silicon, Al-Co pair (Al_Si–Co_i), charge 0, spin 1, about C3v symmetry, nucleus: Al with 4 Si at 2.38 to 2.47 Å and 1 Co at 2.42 Å, part of the defect, 2.42 Å from the atom with the most spin
functional: r2SCAN on HSE06 geometries
remark: the isotropic part lacks core polarization
a_iso(²⁷Al): 9.46 MHz
b(²⁷Al) = (A_∥ − A_iso)/2: -2.30 MHz

sapphire (alumina), Ga substituting for Al (Ga_Al), charge -1, spin 1/2, about C3 symmetry, nucleus: Al with 6 O at 1.85 to 1.99 Å, 3.37 Å from the atom with the most spin, mean of 3 alike
functional: PBEsol on HSE06 geometries
remark: this charge is never the stable one; the isotropic part lacks core polarization
a_iso(²⁷Al): 11.5 MHz
b(²⁷Al) = (A_∥ − A_iso)/2: 0.49 MHz

aluminum nitride, N-on-Al antisite (N_Al), charge -3, spin 1/2, about C1 symmetry, nucleus: Al with 4 N at 1.79 to 1.89 Å, 1.79 Å from the atom with the most spin
functional: DD-PBE0 on HSE06 geometries
remark: the isotropic part lacks core polarization
a_iso(²⁷Al): 51.8 MHz
b(²⁷Al) = (A_∥ − A_iso)/2: 7.15 MHz

gallium nitride, Al-N pair (Al_Ga–N_i), charge +2, spin 1/2, about C1 symmetry, nucleus: Al with 4 N at 1.84 to 1.91 Å, part of the defect, 1.91 Å from the atom with the most spin
functional: PBEsol on HSE06 geometries
remark: the isotropic part lacks core polarization
a_iso(²⁷Al): 10.5 MHz
b(²⁷Al) = (A_∥ − A_iso)/2: 3.16 MHz

ferroelectric orthorhombic hafnium oxide, Al substituting for Hf (Al_Hf), charge +1, spin 1, about C1 symmetry, nucleus: Al with 6 O at 1.92 to 2.02 Å, part of the defect, 1.96 Å from the atom with the most spin
functional: PBEsol on HSE06 geometries
remark: a lower, rearranged state exists; the electron may be partly the host's own; the isotropic part lacks core polarization
a_iso(²⁷Al): -17.4 MHz
b(²⁷Al) = (A_∥ − A_iso)/2: -0.17 MHz